Compound & Symmetry & Case & Functional & Computed band gap [eV] & measured \\
\hline
rock-salt BaS & Fm-3m & on the r2SCAN+rVV10 structure & B3LYP & 3.6 & band gap 3.78 eV (rock salt, indirect) \\
tetragonal Tl$_6$SI$_4$ & P4/mnc & - & HSE06 hybrid DFT & 2.4 & band gap 2.04 eV (direct) \\